Formula & Case & Method & Remark & Result \\
\hline
a 3-atom Pt cluster on Si(100)-(2×1), with one H on each dimer atom & lowest form found, including any reaction with the surface & GGA-PBEsol & the same calculation in r2SCAN+rVV10 missed its lab check; may include a change of the surface itself; it reacts with the surface, and a lower structure may well be missing; the program warned about an electronic state & cluster binding energy per atom with respect to atoms in vacuum (> 0 if bound) 5.99 eV \\
Ni6 on S-deficient monolayer MoS2 (freestanding, one S vacancy per 16 top S sites) & most stable configuration found, no reaction with the surface & rev-vdW-DF2 & the same calculation in r2SCAN+rVV10 missed its lab check; the program warned about an electronic state & cluster binding energy per atom with respect to atoms in vacuum (> 0 if bound) 3.81 eV \\
supported Sn cluster of 2 atoms on α-SiO2(101) (cristobalite) with 4.9 single SiOH/nm² & most stable configuration found, no reaction with the surface & GGA-PBEsol & the same calculation in r2SCAN+rVV10 missed its lab check; the program warned about an electronic state & cluster binding energy per atom with respect to atoms in vacuum (> 0 if bound) 1.62 eV \\
Pt_5/h-BN monolayer & most stable configuration found, no reaction with the surface & GGA-PBEsol & the same calculation in r2SCAN+rVV10 missed its lab check; the program warned about an electronic state & cluster binding energy per atom with respect to atoms in vacuum (> 0 if bound) 3.89 eV \\
Mo2 supported on (2×1)-reconstructed Si0.5Ge0.5(100) with a single H bonded to each atom of every surface dimer & energetically lowest form found, including reactive binding to the surface & HSE06+D3(BJ)//r²SCAN+rVV10 & the same calculation in r2SCAN+rVV10 missed its lab check; it reacts with the surface, and a lower structure may well be missing; the program warned about an electronic state & cluster binding energy per atom with respect to atoms in vacuum (> 0 if bound) 3.42 eV \\
a 6-atom Pd cluster on bare TiN(111), ending in Ti & lowest form found, unreacted with the surface & r²SCAN+rVV10 & this method missed its lab check; a larger cell may hold a lower, longer shape; the slab's magnetism may be an artefact & cluster binding energy per atom with respect to atoms in vacuum (> 0 if bound) 5.25 eV; E_4 + E_2 − EN (adsorbed clusters, N the total number of atoms) 0.71 eV; E_3 + E_3 − EN (adsorbed clusters, N the total number of atoms) 0.69 eV \\
nickel cluster (n = 4) on a bare MgO(100) substrate & most stable configuration found, no reaction with the surface & rev-vdW-DF2 & the same calculation in r2SCAN+rVV10 missed its lab check; the program warned about an electronic state & cluster binding energy per atom with respect to atoms in vacuum (> 0 if bound) 2.86 eV \\
supported Rh_4 cluster on NH2- and NH-covered β-Si3N4(10-10) (4.5 and 4.5 per nm², respectively) & most stable configuration found, no reaction with the surface & HSE06+D3(BJ)//r²SCAN+rVV10 & the same calculation in r2SCAN+rVV10 missed its lab check; may include a change of the surface itself; an atom lies within the surface & cluster binding energy per atom with respect to atoms in vacuum (> 0 if bound) 2.81 eV; E_2 + E_2 − EN (adsorbed clusters, N the total number of atoms) 2.74 eV \\